crystal & space group & system & theory & remark & result \\
\hline
In3Cu5O4 & C2/m & - & DFT-r2SCAN & doubtful: it includes the strain energy of another functional's geometry & formation energy per atom -0.5 eV/atom \\
NbW$_{3}$ & Cmmm & - & SevenNet-l3i5 (machine-learned potential) & - & formation energy per atom 0.0 eV/atom \\
BiRuO3 & R3c & - & rSCAN & - & DOS within ~0.2 eV of E$_{F}$ 0.572 states/eV per atom \\
HfTa$_{2}$ZrSi$_{4}$ & Pmm2 & +2% isotropic strain within the (001) plane & DFT-PBE & - & mean atomic volume 17 Å³ per atom \\